Calculations on CH2NH* dissociation to CH2N* + H* at the (111) surface of molybdenum with harmonic transition-state theory on optB88-vdW//rev-vdW-DF2 (remark: the same calculation in rev-vdW-DF2 missed its lab check on barriers) yield a log10 of the forward rate constant in s⁻¹ (200 °C) of 2.8, a log10 of the forward rate constant in s⁻¹ (300 °C) of 4.6, a log10 of the forward rate constant in s⁻¹ (400 °C) of 5.9, a log10 of the backward rate constant in s⁻¹ (300 °C, per site at unit coverages) of 0.6 and a log10 of the reaction probability per collision from the gas (300 °C) of 0.0.

With r2SCAN meta-GGA, we obtain for an O atom (bonded to 2 In and 1 Ga; 3.16 Å from the defect) at an O vacancy holding two H (charge +2; as one H on metal and a hydroxyl; the missing O was bonded to 3 In; nearest metals In at 1.8 Å, In at 2.2 Å, In at 2.3 Å, In at 3.7 Å and In at 3.7 Å) in amorphous oxide of In and Ga in the atomic ratio 3:1 (remark: not checked against measurements; a learned potential made the glass; without the cell's charged background, about 0.2 eV higher per unit of positive charge; with the core hole its sign may differ) an initial-state O 1s binding-energy shift (relative to its element's mean in the defect-free film) of -0.18 eV and an initial-state O 1s binding-energy shift (relative to the same atom without the defect) of 0.08 eV.

With rev-vdW-DF2, we obtain for Ti(CH3)Br3 on the Al-terminated (110) surface of Al3Ti a shortest bond from adsorbate Ti to surface Ti of 2.76 Å, a shortest bond from adsorbate Ti to surface Al of 2.78 Å, a shortest bond from adsorbate Br to surface Al of 2.50 Å, a shortest bond from adsorbate C to surface Al of 2.14 Å, a longest Ti-Br bond length within the adsorbate of 2.64 Å and a Ti-C bond length within the adsorbate of 2.35 Å.

With TASK, we obtain for an all-amorphous Al2O3/Si3N4 layer stack (interface 1) (remark: one small model of the interface; the same calculation in HSE06 missed its lab check) a valence band offset (VBM of amorphous Si3N4 less that of amorphous Al2O3) of 2.56 eV and a conduction band offset (CBM of amorphous Al2O3 less that of amorphous Si3N4) of -0.96 eV.

Calculations on the reaction HfCl4 → HfCl3* + Cl* at a full inhibitor layer of pyridine (bound by pyridine → pyridine*; 2.5 per nm²), less one molecule per cell, on clean (0001) facet of Ru (1.57 nm² cell) with r²SCAN+rVV10 (remark: not checked against measurements; the inhibitors move aside, over an unknown barrier) yield a reaction energy (from the separated reactants to the adsorbed products) of -3.12 eV.

Calculations on an O atom (bonded to 1 In, 1 Ga and 1 Zn; 1.58 Å from the defect) at interstitial H (charge -1; as a hydroxyl; nearest metals Zn at 2.2 Å, Ga at 2.2 Å, Ga at 2.6 Å, Zn at 2.8 Å and In at 3.1 Å) in InGaZnO4 (amorphous) with r2SCAN meta-GGA (remark: such values missed their lab check; a learned potential made the glass; metals trap two of the electrons, and in HSE06 such forms are almost never as stable as charge +1; includes a lasting rearrangement of the glass) yield a quadrupole coupling C_Q of ¹⁷O of 4.10 MHz and a field-gradient asymmetry η of 0.65.

Calculations on the dissociation of adsorbed MoO(OH) into adsorbed MoO and OH on Si-terminated hexagonal MoSi2(10-11) with rev-vdW-DF2 (remark: this method missed its lab check; the barrier may be far too high, as the path may not begin at the reactant's lowest pose) yield an activation barrier from the adsorbed reactant of 1.08 eV.

With PBE0-D3(BJ)//ωB97X-D3(BJ), we obtain for the gas-phase dissociative electron attachment e⁻ + Hf(OMe)4(AsH3) → Hf(OMe)3(AsH3)⁻ (rearranged) + OCH3 (remark: not checked against measurements) a thermochemical threshold energy at 0 K of 4.27 eV.

Calculations on gaseous HCOF (name: formyl fluoride) with binary-encounter-Bethe (BEB) theory on Hartree-Fock orbitals with an ωB97M-V threshold (remark: not checked against measurements) yield an electron energy at the peak of the ionization cross section of 108 eV.

Calculations on the reaction [C4H10O3P]* + Mo(cht)(CO)3 → [C4H10O3P]Mo(cht)(CO)2* + CO (Mo(cht)(CO)3 = tricarbonyl(cycloheptatriene)molybdenum) at a full inhibitor layer of butylphosphonic acid (bound by BuPO3H2 → PC4H10O3* + ½ H2; 5.6 per nm²), less one molecule per cell, on clean TiN (100) facet (1.78 nm² cell, gas at 10 Pa) with transition-state theory on r²SCAN+rVV10 (remark: not checked against measurements; a higher saddle may lie on the way; a spectator ligand has slipped on or left its metal; with estimated vibrations) yield a log10 of the reverse rate constant in s⁻¹ (250 °C) of 9.8 and a log10 of the reaction probability per collision (250 °C) of -34.7.

With r²SCAN + SOC, we obtain for ZrPtGa in P-62c (r2SCAN structure) a product ρλ of resistivity and mean free path (constant mean free path, along a) of 114 ×10⁻¹⁶ Ω m², a product ρλ of resistivity and mean free path (constant mean free path, along c) of 25.9 ×10⁻¹⁶ Ω m² and a product ρλ of resistivity and mean free path (constant mean free path, from the conductivity's mean over directions) of 53.4 ×10⁻¹⁶ Ω m².

With r²SCAN on HSE06 geometries, we obtain for a native oxygen interstitial in rutile SnO2 in P42/mnm (charge +1, spin 1/2, about C1 symmetry) a net spin on all the O atoms of 1.00 electrons and a net spin on all the Sn atoms of 0.00 electrons.

Calculations on a substitutional cobalt impurity in cubic diamond (C) with HSE06 hybrid DFT (remark: less sure for a partly filled d or f shell; the host's gap may be too narrow; this method missed its lab check) yield a transition level above valence band (+1/0) of 1.90 eV, a transition level below conduction band (+1/0) of 3.40 eV, a transition level above valence band (0/-1) of 3.27 eV, a transition level below conduction band (0/-1) of 2.03 eV, a transition level above valence band (-1/-2) of 4.51 eV and a transition level below conduction band (-1/-2) of 0.79 eV.

Calculations on Si3Ge (P-4m2) with B on 6.25% of the Ge sites (7.5×10²⁰ cm⁻³) (ordered alloy, periodic array of neutral dopants, at the undoped r2SCAN lattice, no spin-orbit coupling) with HSE06 on r²SCAN geometries (remark: not checked against measurements) yield a dopant scattering potential for holes (rms matrix element times cell volume, between states 0.57 Å⁻¹ apart and 0.32 eV from the band edge) of 39 eV Å³.

Calculations on ScRuGe in P-62m (r2SCAN structure) with GGA-PBEsol yield a mean Fermi velocity of 4.28 ×10⁵ m/s.

Calculations on Ir on Sc's site in L12 Al3Sc in Pm-3m with RPBE (remark: not checked against measurements) yield a relaxation volume of -1.9 Å³, a slope of the formation energy with tensile biaxial strain in the (001) plane (minimum over orientations) of -15 meV/%, a slope of the formation energy with tensile biaxial strain in the (001) plane (maximum over orientations) of 76 meV/%, a slope of the formation energy with tensile strain under uniaxial stress along [100] (minimum over orientations) of -44 meV/% and a slope of the formation energy with tensile strain under uniaxial stress along [100] (maximum over orientations) of 31 meV/%.

Calculations on the etch step (*N)SiF3 + COF2(g) → *N(COF) + SiF4(g) (COF2 breaking the last Si-N back bond; once the site has reacted with 2 HF) on amorphous Si3N4 with 4.3 F and 4.3 NH per nm² (at the Si that starts bonded to F at 1.57, F at 1.58, F at 1.58 and N at 1.67 Å, whose 1.67 Å bond breaks, 1.16 nm² cell) with r²SCAN+rVV10 (remark: its edge-sharing tetrahedra may be unusually reactive; one patch of a glass that a learned potential made; one site of one small amorphous model; the surface is metastable, as it has a lower form) yield a highest occupied level of the slab (after the step, with any gaseous product gone, relative to vacuum) of -6.70 eV, a lowest unoccupied level of the slab (after the step, with any gaseous product gone, relative to vacuum) of -2.43 eV and a change in the cell's outward dipole (after the step, with any gaseous product gone, from the surface before the step) of -0.32 e Å.

With DD-r²SCAN + one-dimensional multiphonon theory with HSE06 coupling, we obtain for substitutional beryllium on the carbon site in 4H-SiC (on the quasi-cubic site of C, net spin 2 μB at charge +2 and 3 μB at charge +1, in a metastable form at charge +2) (remark: it has rearranged away from the named sites; one charge is never the lowest (negative U); one vibration describes it poorly; such values missed their lab check badly, and real capture can be far faster) a direct multiphonon capture cross-section at 300 K (hole capture at charge +1) of 5.6e-17 cm².

With B2GP-PLYP-D3(BJ)//ωB97X-D3(BJ), we obtain for the gas-phase dissociative electron attachment e⁻ + nPrCHO → CH3CH2CH2CO + H⁻ (parent molecule: butanal) (remark: not checked against measurements) a thermochemical threshold energy at 0 K of 3.15 eV.

With r²SCAN+rVV10, we obtain for the reaction BuSH → SBu* + H* (by S-H scission, opening one of the surface's Si-O bonds; BuSH = butanethiol) on noncrystalline SiO2 with a surface Si-CH3 concentration of 4.1 per nm² (1.45 nm² cell) (remark: not checked against measurements; may include the release of crowding strain; one patch of a glass that a learned potential made; the slab may have a lower form) a reaction energy (from the separated reactants to the adsorbed products) of -0.23 eV.

Calculations on Y3Pd4 in R-3 (r2SCAN structure) with LAK + Boltzmann transport with a constant mean free path (remark: the same calculation in r2SCAN missed its lab check; the mean Hall coefficient's sign depends on the scattering that is assumed) yield an ordinary weak-field Hall coefficient at 295 K (negative if electron-like) (field along a) of -0.411 ×10⁻¹⁰ m³/C, an ordinary weak-field Hall coefficient at 295 K (negative if electron-like) (field along c) of 1.77 ×10⁻¹⁰ m³/C and an ordinary weak-field Hall coefficient at 295 K (negative if electron-like) (averaged over directions) of 0.317 ×10⁻¹⁰ m³/C.

With HSE06 hybrid DFT, we obtain for V_O–2H complex near the interface of m-HfO2(001) on a-SiO2 (1.5 Å into the monoclinic HfO2 from interface 1) (remark: one site in one model; shallow levels aren't counted; the passivant doesn't stay bonded at the defect; includes a wider rearrangement of the stack; its depth differs with its charge) a stable charge with the Fermi level at the VBM of monoclinic HfO2 of 4 e and a stable charge with the Fermi level at the CBM of monoclinic HfO2 of -2 e.

Calculations on the gas-phase reaction Rh(MeCp)(cod) → Rh(cod) + MeCp (cod: 1,5-cyclooctadiene) with ωB97M(2)//PBE0-D3(BJ) (remark: not checked against measurements; far from the other functionals) yield a bond dissociation enthalpy at 298 K of 431.7 kJ/mol.

Calculations on tetragonal HfO2:Ce (P42/nmc, Ce at 6.25% of cations) (clamped to the polar phase's (111) plane at 0% biaxial strain, in its own lowest orientation, one quasi-random Hf30Ce2O64 cell) with r2SCAN meta-GGA (remark: not checked against measurements) yield a calculated band gap (counting any defect levels) of 2.67 eV.